First-principles data

According to DFT-HSE06, a nanosheet of SnGeSb4Te8 (in-plane εxx = εyy = +1%) has a calculated lowest direct band-gap energy E_dir of 0.974 eV.
According to DFT (LDA), GeSi3 (space group R3m) (at 2 GPa) has a minimum optical phonon frequency ω_min at the Γ point (imaginary modes negative) of 91.41 cm⁻¹.